Computed values

[HSE06] AgMgZnGaS4 (I-4): calculated energy gap = 3.05 eV
[HSE06] Zr3Ti3Al2Si (P-62m): mean atomic volume = 18.5 Å^3/atom
[rVV10] In3Bi3S2Se2Te5 (Cm): mean atomic volume = 31.5 Å^3/atom
[OFR2] BaAg4Sb2 (R-3m): formation energy per atom = -0.36 eV per atom